* bare TiN(100), reaction [C6H6N]* + AlHMe2 → Me* + [C6H6N]AlHMe* (AlHMe2 = hydridodimethylaluminium) at a full inhibitor layer of aniline (bound by aniline → C6H6N* + ½ H2; 4.5 per nm²), less one molecule per cell,, 1.78 nm² cell, gas at 10 Pa: transition-state theory on optB88-vdW//r2SCAN+rVV10 (remark: not checked against measurements; a lower path may exist; from a constrained structure, not a true saddle; in the adsorbed product the ligand only bridges to the surface; its electronic state is in doubt; the top may be a constrained point on the way into the layer; the top of the way in, as none of the reaction's own was located; with estimated vibrations) log10 of the reverse rate constant in s⁻¹ (250 °C) 6.4
* Cu(100), with half a layer of Cl in fourfold hollows (c(2×2)), reaction HfCl4 → HfCl4 (which only trades Cl with the surface, and is left with no bond to it), 1.01 nm² cell, gas at 10 Pa: transition-state theory on optB88-vdW//r2SCAN+rVV10 (remark: r2SCAN+rVV10 missed its lab check on sticking probabilities; a product has no bond to the surface, and might desorb) log10 of the reverse rate constant in s⁻¹ (250 °C) 0.6